Simulation summary

According to r2SCAN+rVV10, rhombohedral ordered Mg0.5Zn0.5Te in #160 has a 3d-projected electron count per Zn site in the occupied bands of 10, a Zn 3d-band center vs. VBM (occupied states) of -6.54 eV, a 5s-projected electron count per Te site in the occupied bands of 1.9, a Te 5s-band center vs. VBM (occupied states) of -10.52 eV, a 5p-projected electron count per Te site in the occupied bands of 5.2 and a Te 5p-band center vs. VBM (occupied states) of -1.88 eV.

At the DFT (r2SCAN) level, triclinic SnK2Si6O15 in #2 shows a 3p-projected electron count per Si site in the occupied bands of 0.9, a Si 3p-band center vs. VBM (occupied states) of -4.67 eV, a 2p-projected electron count per O site in the occupied bands of 5.2 and an O 2p-band center vs. VBM (occupied states) of -2.73 eV.

According to DFT (r2SCAN), La3Pt2AuIn3 in P-62m has a 5d-projected electron count per Au site in the occupied bands of 9.5, a normalized first moment of the occupied Au 5d projected density of states about E_F of -5.04 eV, a 5s-projected electron count per In site in the occupied bands of 1.2, a normalized first moment of the occupied In 5s projected density of states about E_F of -5.51 eV, a 5p-projected electron count per In site in the occupied bands of 2.1 and a normalized first moment of the occupied In 5p projected density of states about E_F of -2.34 eV.

At the DFT (r2SCAN) level, monoclinic Mg2K3SbO6 in #12 shows a 3p-projected electron count per K site in the occupied bands of 5.9, a K 3p-band center vs. VBM (occupied states) of -12.28 eV, a 5s-projected electron count per Sb site in the occupied bands of 0.7, a Sb 5s-band center vs. VBM (occupied states) of -6.81 eV, a 5p-projected electron count per Sb site in the occupied bands of 1.1 and a Sb 5p-band center vs. VBM (occupied states) of -3.56 eV.

At the r2SCAN+rVV10 level, rhombohedral HgBHS in #160 shows a 3p-projected electron count per S site in the occupied bands of 4.1 and a S 3p-band center vs. VBM (occupied states) of -6.40 eV.

According to r2SCAN+rVV10, ZrTe2At2 in P-1 has a 6p-projected electron count per At site in the occupied bands of 5.2 and an At 6p-band center vs. VBM (occupied states) of -2.31 eV.

At the DFT (r2SCAN) level, tetragonal Ga2Ni2La in #139 shows a 4s-projected electron count per Ga site in the occupied bands of 1.2, a normalized first moment of the occupied Ga 4s projected density of states about E_F of -6.74 eV, a 4p-projected electron count per Ga site in the occupied bands of 2.3 and a normalized first moment of the occupied Ga 4p projected density of states about E_F of -2.64 eV.

At the r2SCAN+rVV10 level, monoclinic SnBS3 in #14 shows a 5s-projected electron count per Sn site in the occupied bands of 1.9, a Sn 5s-band center vs. VBM (occupied states) of -5.12 eV, a 5p-projected electron count per Sn site in the occupied bands of 1.6, a 2p-projected electron count per B site in the occupied bands of 2.3, a 3p-projected electron count per S site in the occupied bands of 4.3 and a S 3p-band center vs. VBM (occupied states) of -3.10 eV.

At the r2SCAN+U level, triclinic Cr3AlFeMgO8 in #1 shows a 3d-projected electron count per Fe site in the occupied bands of 6.2, a Fe 3d-band center vs. VBM (occupied states) of -3.50 eV, a 3p-projected electron count per Al site in the occupied bands of 0.6, an Al 3p-band center vs. VBM (occupied states) of -5.74 eV, a 3d-projected electron count per Cr site in the occupied bands of 4.1 and a Cr 3d-band center vs. VBM (occupied states) of -2.93 eV.

According to DFT (r2SCAN), monoclinic Ir4Rh3Cr2 in #12 has a 3d-projected electron count per Cr site in the occupied bands of 5.0, a normalized first moment of the occupied Cr 3d projected density of states about E_F of -2.23 eV, a 4d-projected electron count per Rh site in the occupied bands of 8.2, a normalized first moment of the occupied Rh 4d projected density of states about E_F of -3.29 eV, a 5d-projected electron count per Ir site in the occupied bands of 7.8 and a normalized first moment of the occupied Ir 5d projected density of states about E_F of -3.59 eV.

According to DFT (r2SCAN), monoclinic TlH6As3O11 in #12 has a 4s-projected electron count per As site in the occupied bands of 0.6, an As 4s-band center vs. VBM (occupied states) of -9.48 eV, a 4p-projected electron count per As site in the occupied bands of 1.2, an As 4p-band center vs. VBM (occupied states) of -5.29 eV, a 2p-projected electron count per O site in the occupied bands of 4.9 and an O 2p-band center vs. VBM (occupied states) of -2.83 eV.

At the DFT (r2SCAN) level, monoclinic RuSnSe in #14 shows a 5s-projected electron count per Sn site in the occupied bands of 1.5, a normalized first moment of the occupied Sn 5s projected density of states about E_F of -6.81 eV, a 5p-projected electron count per Sn site in the occupied bands of 2.3, a normalized first moment of the occupied Sn 5p projected density of states about E_F of -2.73 eV, a 4d-projected electron count per Ru site in the occupied bands of 7.3 and a normalized first moment of the occupied Ru 4d projected density of states about E_F of -2.15 eV.

At the DFT (r2SCAN) level, orthorhombic Co7Fe in #65 shows a 3d-projected electron count per Fe site in the occupied bands of 6.7, a normalized first moment of the occupied Fe 3d projected density of states about E_F of -3.11 eV, a 3d-projected electron count per Co site in the occupied bands of 7.8 and a normalized first moment of the occupied Co 3d projected density of states about E_F of -2.86 eV.

At the DFT (r2SCAN) level, orthorhombic Sn7Ir2Ru in #42 shows a 4d-projected electron count per Ru site in the occupied bands of 7.6, a normalized first moment of the occupied Ru 4d projected density of states about E_F of -2.55 eV, a 5d-projected electron count per Ir site in the occupied bands of 8.2, a normalized first moment of the occupied Ir 5d projected density of states about E_F of -3.32 eV, a 5s-projected electron count per Sn site in the occupied bands of 1.4 and a normalized first moment of the occupied Sn 5s projected density of states about E_F of -7.67 eV.

According to DFT (r2SCAN), trigonal AlPbTeO6 in #163 has a 6s-projected electron count per Pb site in the occupied bands of 1.5, a normalized first moment of the occupied Pb 6s projected density of states about E_F of -6.14 eV, a 6p-projected electron count per Pb site in the occupied bands of 0.9, a normalized first moment of the occupied Pb 6p projected density of states about E_F of -4.55 eV, a 3p-projected electron count per Al site in the occupied bands of 0.6 and a normalized first moment of the occupied Al 3p projected density of states about E_F of -4.92 eV.

According to DFT (r2SCAN), NiInSn in F-43m has a 5s-projected electron count per Sn site in the occupied bands of 1.3, a normalized first moment of the occupied Sn 5s projected density of states about E_F of -7.67 eV, a 5p-projected electron count per Sn site in the occupied bands of 2.7 and a normalized first moment of the occupied Sn 5p projected density of states about E_F of -3.48 eV.